DFT results

harmonic transition-state theory on r²SCAN+rVV10//rev-vdW-DF2 gives *IrF6 → *IrF5 + *F on Ir(111) predosed with aluminum to 11.6 atoms nm⁻² (slab area 1.03 × 10⁻¹⁴ cm² per cell) (remark: the same calculation in rev-vdW-DF2 missed its lab check on clean surfaces' barriers; the surface itself rearranges; the search may have missed a lower arrangement of the layer; no saddle was found on the path; may be too fast, as any rise to the separated fragments isn't counted; further bonds break past the saddle) a log10 of the reactive sticking coefficient at 300 °C of 0.0. B2GP-PLYP-D3(BJ)//ωB97X-D3(BJ) gives the gas-phase ion-pair formation e⁻ + AlMe(NMe2)2 → AlMe(NMe2)⁺ + NMe2⁻ + e⁻ (remark: not checked against measurements) an Eth (thermochemical, 0 K) of 9.65 eV. optB86b-vdW on r²SCAN geometries predicts that Co migration by the vacancy mechanism in MoP (space group P-6m2) (on Mo's site, paired with a vacancy of Mo) (remark: the same calculation in r2SCAN missed its lab check) has an activation energy for diffusion with a frozen-in vacancy concentration of 3.63 eV. r²SCAN+rVV10 gives the reaction OH(surface) + HCl(g) → Cl(surface) + H2O(g) on hydroxylated bixbyite In2O3 (111) surface, bridging OH density 3.4 nm⁻², following replacement of 3.4 OH nm⁻² by Cl (periodic surface cell, 1.78 nm² in area) (remark: not checked against measurements) an integral reaction energy at this coverage, averaged from zero coverage of -0.72 eV and a mean energy change of the reaction on going from 2.3 nm⁻² to this coverage of -0.36 eV. r²SCAN+rVV10 predicts that HF/AlN(10-10) (6.5 molecules nm⁻² adsorbed on the clean surface) (periodic surface cell, 0.93 nm² in area) has an avg. Bader partial charge, added F on 1 Al of -0.88 e and an average F–Al bond length of added F bonded to 1 Al of 1.663 Å. RPBE//r²SCAN+rVV10 gives the etch reaction 1/2 Al2O3(s) + 3 HCl(g) + pyridine(g) → AlCl3(py)(g) + 1.5 H2O(g) (py = pyridine) of Al2O3(s) (space group R-3c) (remark: only r2SCAN+rVV10 has a lab check's verdict) a net reaction energy per atom removed of -0.89 eV. r²SCAN-D4/SMD//B3LYP-D4 predicts that the aqueous cleavage of the Ge-O bond of Ge(OH)3-OSiH3 (a cluster model of SiGe's oxide) by water (helped by NH3) (associative attack at 1 molar etchant, with 3 more water molecules included explicitly) (remark: this method missed its lab check) has a ΔG of the reactant complex vs. separated reactants (25 °C) of 10.6 kJ mol⁻¹, a G(TS1) − G(separated reactants) for Ge–O bond formation with H transfer at 25 °C of 16.7 kJ mol⁻¹, a ΔGIM relative to the sum of the isolated reactants (adduct intermediate, T = 25 °C) of -2.5 kJ mol⁻¹, a Gibbs energy at 25 °C of the second transition state, where the germanium–oxygen bond breaks, referenced to infinitely separated reactants of 26.7 kJ mol⁻¹ and a G(product complex) − G(separated reactants) at 25 °C of 2.9 kJ mol⁻¹. DFT-r2SCAN predicts that a Zn atom (bonded to 4 O; 1.97 Å from the defect) at an O vacancy (charge +2; the missing O was bonded to 1 In, 1 Ga and 1 Zn; nearest metals Zn at 2.0 Å, In at 2.3 Å, Ga at 2.9 Å, Zn at 3.2 Å and Ga at 3.3 Å) in InGaZnO4 (amorphous, low density, 4.75 g/cm³) (remark: such values missed their lab check; a learned potential made the glass) has a C_Q (e²qQ/h) of ⁶⁷Zn of 26.3 MHz and a η (EFG) of 0.47. DFT-r2SCAN predicts that lithium replacing copper in cuprite (Cu2O) has a lithium Bader net charge at a total defect charge of 0 of 0.89 e. transition-state theory on rev-vdW-DF2//r²SCAN+rVV10 predicts that bis(dimethylamino)dimethylsilane adsorbed on bare Pt(111) surface (1.07 nm² of surface per supercell) (remark: this method missed its lab check on desorption; its electronic state is in doubt) has an Arrhenius activation energy of molecular desorption at 250 °C of 1.50 eV, a log10 of the first-order rate constant for molecular desorption in s⁻¹ at 150 °C of 2.9, a log10 of the first-order rate constant for molecular desorption in s⁻¹ at 250 °C of 6.4, a log10 of the first-order rate constant for molecular desorption in s⁻¹ at 350 °C of 8.7 and a log10 of the first-order rate constant for molecular desorption in s⁻¹ at 450 °C of 10.3. HSE06 on r²SCAN geometries gives an O atom (neighbours Ga at 1.84 Å (which has 3 O), Ga at 1.93 Å (5 O), Zn at 2.10 Å (4 O), Zn at 2.17 Å (4 O); 2.33 Å from the defect) at an O vacancy (charge +1; the missing O was bonded to 1 Ga and 3 Zn; nearest metals Ga at 1.7 Å, Zn at 1.9 Å, Zn at 2.5 Å, Zn at 2.7 Å and Ga at 3.2 Å) in amorphous Ga-Zn mixed oxide with a molar Ga-to-Zn ratio of 1:5 (remark: not checked against measurements; a learned potential made the glass; this form is never the stable one in HSE06) an A_iso(¹⁷O) of -61.2 MHz, a principal value of A(¹⁷O) with the smallest magnitude of -47.6 MHz, a ¹⁷O hyperfine tensor eigenvalue of second-largest magnitude of -48.1 MHz and a ¹⁷O HFC tensor principal value of greatest magnitude of -88.0 MHz. r²SCAN+rVV10 gives monoclinic P21/c ZrO2 with Ce replacing 6.25% of the cations, the Ce filling neighbouring cation planes one after another, normal to the polar phase's c axis (Zr30Ce2O64 supercell, zero stress) a smallest of the three pseudocubic lattice parameters of 5.152 Å, a length of the middle pseudocubic axis of 5.256 Å and a largest pseudocubic lattice parameter of 5.310 Å. HSE06-D3(BJ)//r²SCAN+rVV10 predicts that methoxo(methyl)bis(methylcyclopentadienyl)hafnium adsorbed on amorphous TiO2 surface bearing 4.1 OH groups per nm² (1.46 nm² of surface per supercell) (remark: not checked against measurements; one patch of a glass that a learned potential made) has an adsorption energy for molecular (undissociated) adsorption, negative if favorable of -1.79 eV. r²SCAN-D4//ωB97X-D3(BJ) gives ion-pair production in the gas phase (e + Al(SH)2 → Al(SH)⁺ + SH⁻ + e) (remark: not checked against measurements) an Eth (thermochemical, 0 K) of 8.69 eV. rev-vdW-DF2 gives ScBr2* → ScBr* + Br* on Al/Sc-terminated Al3Sc(111) (remark: this method missed its lab check) a barrier height from the adsorbed reactant to the transition state of 0.92 eV. r²SCAN+rVV10 gives SiH2(NMe2)2 adsorbed on hydroxylated monoclinic ZrO2(-111), with 4.5 bridging OH per nm² (coverage 0.75 per nm², intact) (remark: a bond of the surface opens) a length of the shortest adsorbate-to-surface N-Zr bond of 2.52 Å, a length of the shortest adsorbate-to-surface H-Zr bond of 1.98 Å, a length of the shortest adsorbate-to-surface Si-O bond of 1.79 Å, a largest change in Si-H bond length on adsorption of 0.211 Å, a largest change in Si-N bond length on adsorption of 0.154 Å and a largest change in C-N bond length on adsorption of 0.024 Å. RPA@PBEsol//r²SCAN+rVV10 predicts that acetylacetone (enol) adsorbed on β-Si3N4(0001) with 6.0 OH and 6.0 NH per nm² (molecular adsorbate, areal density 0.67 nm⁻²) (remark: not checked against measurements; the surface is metastable, as it has a lower form) has an Ead (negative values indicate attraction to the surface) of -0.62 eV. ωB97M-V//ωB97X-D3(BJ) gives the gas-phase dissociation SiH3Br⁻ → SiH2Br⁻ + H (remark: not checked against measurements; the ion is at best metastable) a 0 K dissociation energy of 1.77 eV. DFT-PBEsol gives (Ca, Ta)-codoped AlN in the rocksalt structure (33.3% and 16.7% of cation sites, respectively) (cell and ions relaxed to zero stress, single Al24Ca16Ta8N48 SQS cell) (remark: not checked against measurements) a cell length a of 4.468 Å. scalar-relativistic r²SCAN gives a pair of neutral He and W atoms in vacuum (lowest-energy electronic solution found) an ε_HOMO(R = 0.8 Å) of -4.89 eV, an ε_HOMO(R = 0.9 Å) of -4.67 eV, an ε_HOMO(R = 1 Å) of -4.46 eV, an ε_HOMO(R = 1.1 Å) of -4.33 eV, an ε_HOMO(R = 1.2 Å) of -4.23 eV and an ε_HOMO(R = 1.3 Å) of -4.17 eV. CCSD(T)//PBE0-D3(BJ) gives the gas-phase reaction Ni(PF3)4 → Ni(PF3)3 + PF3 a bond dissociation enthalpy (BDE) at 298 K of 159.0 kJ mol⁻¹. DFT-HSE06 gives N on O's site in amorphous In-Ga oxide (In:Ga = 2:1) (remark: a learned potential made the glass; not checked against measurements, and a related check on crystals missed; a single hole may be bound too weakly) a spread (1σ) of the +1/0 defect transition level over sites of 0.47 eV, a spread (1σ) of the 0/-1 defect transition level over sites of 0.28 eV, a σ[ε(+1/0) − EV] over sites of 0.43 eV and a σ[ε(0/-1) − EV] over sites of 0.31 eV. HISS predicts that interstitial oxygen near the interface between amorphous HfO2 and the underlying amorphous InGaZnO4 (0.5 Å into the amorphous HfO2 from interface 1, bonded to 1 Hf + 1 O + 1 Zn at charge 0, bonded to 1 Hf + 1 In + 1 Zn at charge -2) (remark: one site in one model; includes a wider rearrangement of the stack; not converged with the cell's size; its depth differs with its charge; the same calculation in HSE06 missed its lab check) has an effective correlation energy U_eff at charge state -1 of -1.34 eV. r²SCAN-D4/SMD//B3LYP-D4 with 12 explicit outer waters gives the aqueous equilibrium [Ce(OH)(H2O)7]³⁺ ⇌ [CeO(H2O)6]²⁺ + H2O + H⁺ (remark: the same calculation in ωB97M-V/SMD missed its lab check; the method's mean absolute error on like measurements is 2.6 log units) a pK_a at 25 °C of 1.8.